Crystal & Space group & Case & Theory & Remark & A_iso(⁶⁹Ga) [MHz] & Dipolar hyperfine coupling T(⁶⁹Ga) (A∥ = A_iso + 2T) [MHz] \\
\hline
wurtzite GaN & P63mc & Mn on Ga's site next to Zn on Ga's site, charge +1, spin 1, about Cs symmetry, nucleus: Ga with 4 N at 1.93 to 2.02 Å, 3.2 Å from the atom with the most spin, mean of 2 alike & DD-PBE0 on HSE06 geometries & the isotropic part lacks core polarization & 24.7 & 2.00 \\
rutile titania & P42/mnm, tetragonal & (Ga_{Ti}–Ga_{Ti}) defect complex, charge -1, spin 1/2, about C2 symmetry, nucleus: Ga with 6 O at 1.93 to 2.04 Å, part of the defect, 2.04 Å from the atom with the most spin, mean of 2 alike & DD-PBE0 on HSE06 geometries & this charge is never the stable one; the isotropic part lacks core polarization & -54.1 & -0.63 \\
monoclinic gallia & - & point defect W_{Ga}, charge +1, spin 1, on the Ga site with 6 O at a mean 2.00 Å, about C1 symmetry, nucleus: Ga with 6 O at 1.91 to 2.14 Å, 3.16 Å from the atom with the most spin & r2SCAN on HSE06 geometries & the isotropic part lacks core polarization; in a test radical the isotropic part was over 25% off the all-electron value & 95.3 & 1.30 \\
rutile germanium oxide & P42/mnm, tetragonal & (Ga_{Ge}–Si_{Ge}) defect complex, charge 0, spin 1/2, about Cs symmetry, nucleus: Ga with 6 O at 1.89 to 2.08 Å, part of the defect, 2.08 Å from the atom with the most spin & hybrid DFT (HSE06) & the isotropic part lacks core polarization & -30.4 & -0.59 \\
theta-aluminium oxide & - & (Ga_{Al}–Mg_{Al}) defect complex, charge 0, spin 1/2, on the Al site with 4 O at a mean 1.77 Å and the Al site with 6 O at a mean 1.93 Å, about C1 symmetry, nucleus: Ga with 4 O at 1.82 to 1.84 Å, part of the defect, 4.23 Å from the atom with the most spin & r2SCAN on HSE06 geometries & HSE06, which gave the structure, may spread the hole too far; the isotropic part lacks core polarization; in a test radical the isotropic part was over 25% off the all-electron value & -8.28 & 0.23 \\
gallium(III) arsenide & - & (B_{Ga}–Ga_{As}) defect complex, charge +1, spin 1/2, about Cs symmetry, nucleus: Ga with 4 As at 2.45 to 2.48 Å, 6.08 Å from the atom with the most spin, mean of 2 alike & hybrid DFT (HSE06) & probably depends on the cell's size; the isotropic part lacks core polarization & 18.1 & 4.84 \\
rutile SnO2 & P42/mnm & Al on Sn's site next to Ga on Sn's site, charge -1, spin 1/2, about Cs symmetry, nucleus: Ga with 6 O at 1.95 to 2.23 Å, part of the defect, 2.23 Å from the atom with the most spin & PBEsol on HSE06 geometries & the isotropic part lacks core polarization & -39.7 & -0.67 \\
zinc-blende GaP & F-43m & O on P's site next to Te on P's site, charge +1, spin 1/2, about C1 symmetry, nucleus: Ga with 4 P at 2.36 Å, 3.87 Å from the atom with the most spin, the lower in isotropic coupling's size of 2 such & DD-PBE0 on HSE06 geometries & this charge is never the stable one; the isotropic part lacks core polarization & 106 & 4.72 \\
monoclinic zirconium oxide & P21/c, monoclinic & (C_{O}–Ga_{Zr}) defect complex, charge 0, spin 1/2, on the O site with 3 Zr at a mean 2.09 Å, about C1 symmetry, nucleus: Ga with 3 O at 1.86 to 1.99 Å and 1 C at 1.92 Å, part of the defect, 1.92 Å from the atom with the most spin & r2SCAN on HSE06 geometries & this charge is never the stable one; the isotropic part lacks core polarization; in a test radical the isotropic part was over 25% off the all-electron value & -160 & 6.22 \\
zinc blende Si0.5Ge0.5 & F-43m, cubic & (Ga_{Si}–V_{Si}) defect complex, an ordered alloy, charge 0, spin 1/2, about C1 symmetry, nucleus: Ga with 4 Ge at 2.42 to 2.56 Å, part of the defect, 4.38 Å from the atom with the most spin & PBEsol on HSE06 geometries & rough, as it's sensitive to the k-mesh; the isotropic part lacks core polarization & -5.99 & 2.68 \\